Relaxed structures from a DFT study of gaseous Co(acac)(CO); name: (acetylacetonato)(carbonyl)cobalt

They can include metastable forms and fragments. An ion may have rearranged or come apart. Learned potentials proposed many of the starting structures.

The neutral form of Co(acac)(CO) (6 C, 1 Co, 7 H and 3 O atoms, triplet), relaxed in ωB97X-D3(BJ):
17
pbc="F F F"
Co -0.92 1.047 1.887
C 2.467 -1.196 0.788
C 1.144 -0.48 0.647
O 0.707 0.063 1.72
C 0.5 -0.454 -0.597
C -0.738 0.178 -0.872
C -1.292 0.108 -2.279
O -1.446 0.814 -0.039
H 2.371 -1.978 1.557
H 2.805 -1.648 -0.153
H 3.225 -0.481 1.144
H 0.994 -0.964 -1.425
H -0.648 -0.459 -2.964
H -1.422 1.132 -2.661
H -2.29 -0.355 -2.245
C -2.29 2.027 2.553
O -3.167 2.645 2.941

The cation of Co(acac)(CO) (6 C, 1 Co, 7 H and 3 O atoms, charge +1, quartet), relaxed in ωB97X-D3(BJ):
17
pbc="F F F"
Co -1.331 0.624 1.628
C 2.367 -1.051 0.904
C 0.996 -0.507 0.643
O 0.334 -0.167 1.704
C 0.495 -0.405 -0.664
C -0.79 0.033 -1.023
C -1.235 0.034 -2.453
O -1.68 0.445 -0.175
H 2.28 -1.941 1.548
H 2.891 -1.316 -0.021
H 2.951 -0.303 1.462
H 1.148 -0.734 -1.472
H -0.444 -0.304 -3.133
H -1.555 1.051 -2.73
H -2.114 -0.622 -2.552
C -1.992 2.155 2.847
O -2.321 3.009 3.488

The anion of Co(acac)(CO) (6 C, 1 Co, 7 H and 3 O atoms, charge -1, doublet), relaxed in ωB97X-D3(BJ):
17
pbc="F F F"
Co -1.171 1.17 1.866
C 2.387 -1.154 0.869
C 1.056 -0.448 0.639
O 0.556 0.104 1.655
C 0.505 -0.467 -0.66
C -0.725 0.15 -1.013
C -1.188 0.037 -2.462
O -1.479 0.787 -0.243
H 2.252 -1.926 1.644
H 2.789 -1.62 -0.043
H 3.116 -0.424 1.257
H 1.059 -0.99 -1.443
H -0.485 -0.524 -3.097
H -1.322 1.05 -2.874
H -2.172 -0.459 -2.484
C -2.218 2.047 2.852
O -2.961 2.668 3.535
